Calculated properties

Q: What does optB88-vdW//rev-vdW-DF2 give for the CO(ads) layer on TaN(101̄1) (ε phase, N-term.) (in-plane cell area 1.12 nm²) (remark: not checked against measurements; at best metastable in rev-vdW-DF2; lies above a mixture of thinner and denser layers in rev-vdW-DF2)?
A: The mean adsorption energy per adsorbate (negative if bound) (11.6 per nm²) is -1.05 eV and the mean adsorption energy per adsorbate (negative if bound) (12.5 per nm²) is -0.95 eV.

Task: estimate the ωB97M-V//ωB97X-D3(BJ) result for the gas-phase ion-pair formation e⁻ + WCl5(PMe3) → WCl5⁻ + PMe3⁺ + e⁻ (remark: not checked against measurements).
Answer: thermochemical threshold energy at 0 K 5.75 eV

Task: estimate the transition-state theory on r²SCAN+rVV10 result for bis(ethylbenzene)molybdenum adsorbed on a full inhibitor layer of acetic acid (bound by AcOH → C2H3O2* + ½ H2; 5.6 per nm²), less one molecule per cell, on TiN(100) (clean surface) (A = 1.78 nm² per cell) (remark: not checked against measurements; with estimated vibrations).
Answer: Arrhenius activation energy of molecular desorption (250 °C) 0.96 eV, log10 of the prefactor of molecular desorption in s⁻¹ (250 °C) 18.4, log10 of the rate constant of molecular desorption in s⁻¹ (150 °C) 7.0, log10 of the rate constant of molecular desorption in s⁻¹ (250 °C) 9.2 and log10 of the rate constant of molecular desorption in s⁻¹ (350 °C) 10.7

Task: estimate the transition-state theory on optB88-vdW//r²SCAN+rVV10 result for the reaction Hf(NMe2)4 → Hf(NMe2)3* + NMe2* (Hf(NMe2)4 = tetrakis(dimethylamido)hafnium) at a full inhibitor layer of bis(dimethylamino)dimethylsilane (bound by SiMe2(NMe2)2 → SiC6H17N2* + ½ H2; 1.9 per nm²) on bare ruthenium(0001) (10 Pa gas pressure, 1.57 nm² cell) (remark: not checked against measurements; from a constrained structure, not a true saddle; the inhibitors move aside, over an unknown barrier; with estimated vibrations).
Answer: log10 of the rate constant of the reaction from the adsorbed state in s⁻¹ (250 °C) -15.2

Q: What does hybrid DFT (HSE06) give for cation-codoped polar orthorhombic ZrO₂ containing Ca (3.12% of cation sites) and Nb (6.25% of cation sites) (fully relaxed (zero stress), one Zr₂₉Nb₂CaO₆₄ SQS realization, single ferroelectric domain, Voigt axes 1 ∥ long lattice vector and 3 ∥ P counted from fluorite) (remark: not checked against measurements)?
A: The elastic constant C11 is 326 GPa, the elastic constant C22 is 388 GPa, the elastic constant C33 is 383 GPa, the elastic constant C23 is 125 GPa, the elastic constant C13 is 91 GPa and the elastic constant C12 is 122 GPa.

Q: What does HSE06 on r²SCAN geometries give for a Ga atom (bonded to 4 O at 1.81 to 1.90 Å) (the higher in coupling of 2 such) in amorphous-phase InGaZnO₄ (quenched, defect-free, sample ID 5) (remark: such values missed their lab check; a learned potential made the glass)?
A: The quadrupole coupling C_Q of ⁷¹Ga is 18.2 MHz.

Q: What does r²SCAN + transition-state theory with r²SCAN vibrations give for Al-Re divacancy in Al6Re [Cmcm] (remark: this method missed its lab check on diffusion in compounds; a lower path may exist; may depend on the cell's size; uses lower magnetic states in which it wasn't relaxed)?
A: The log10 of the defect's own diffusion coefficient in cm²/s at 300 °C (along a) is -32.2.

Q: What does hybrid DFT (HSE06) give for Mn_Mo defect in a free-standing 2H-MoTe₂ monolayer (remark: such sites, shapes and spins missed their lab check)?
A: The distance from the Mn atom to its nearest neighbour, Te (charge +1) is 2.69 Å, the Bader charge of the Mn atom (charge +1) is 0.76 e, the distance from the Mn atom to its nearest neighbour, Te (charge 0) is 2.67 Å, the Bader charge of the Mn atom (charge 0) is 0.77 e, the distance from the Mn atom to its nearest neighbour, Te (charge -1) is 2.66 Å and the Bader charge of the Mn atom (charge -1) is 0.78 e.

Task: estimate the transition-state theory on rev-vdW-DF2//r²SCAN+rVV10 result for the reaction O-H* + MoCp2H2 → O-MoH(C5H5)2* + H2 (MoCp2H2 = bis(cyclopentadienyl)dihydridomolybdenum) on hydroxylated monoclinic ZrO2(-111), with 4.5 bridging OH per nm² (1.33 nm² cell, gas at 10 Pa) (remark: this method missed its lab check on sticking probabilities; includes a rearrangement of the surface; with estimated vibrations).
Answer: log10 of the net rate per site in s⁻¹, ignoring competing reactions (150 °C) -13.9, log10 of the net rate per site in s⁻¹, ignoring competing reactions (250 °C) -11.4, log10 of the net rate per site in s⁻¹, ignoring competing reactions (350 °C) -9.7 and log10 of the net rate per site in s⁻¹, ignoring competing reactions (450 °C) -8.4

Task: estimate the rev-vdW-DF2 result for the surface reaction HF_ad → F_ad + H_ad on Mo(110) in the presence of 10.7 preadsorbed O per nm² (in-plane cell area 1.12 nm²) (remark: this method missed its lab check on clean surfaces' barriers; the layer has a lower arrangement that the search missed).
Answer: activation barrier from the adsorbed reactant 0.76 eV, energy of the transition state relative to the gas-phase reactant 0.35 eV and energy of the transition state less that on the clean surface, both relative to the gas 0.56 eV

Q: What does rev-vdW-DF2 give for CH adsorbate on Ru/Si-terminated RuSi(110) in the CsCl structure?
A: The net Bader charge on the adsorbate is -1.06 e, the work function change on adsorption (one adsorbate per 0.97 nm²) is -0.12 eV and the highest harmonic wavenumber of the adsorbate is 3014 cm-1.

Task: estimate the RPBE at r²SCAN's lattice result for a pair made of a substitutional Cl impurity at the C site and the H interstitial (Cl_C–Hᵢ) in 4H-carborundum [P6₃mc, hexagonal] (4H, q = 0, Cs symmetry).
Answer: bond length H-Si (at the defect) 1.500 Å